DFT results

amorphous InGaZnO4 of low density (5.24 g/cm³), O atom (bonded to 1 In and 2 Ga; 3.15 Å from the defect) at an O vacancy holding one H (charge -1; as H on metal; the missing O was bonded to 2 Ga and 2 Zn; nearest metals Ga at 1.8 Å, Zn at 2.5 Å, Ga at 2.9 Å, In at 3.3 Å and Zn at 3.5 Å) by HSE06 on r2SCAN geometries (remark: such values missed their lab check; a learned potential made the glass; it may ionize in a larger cell; metals trap two of the electrons, and in HSE06 such forms are almost never as stable as charge +1; includes a lasting rearrangement of the glass) => ¹⁷O quadrupole coupling constant (C_Q) 5.39 MHz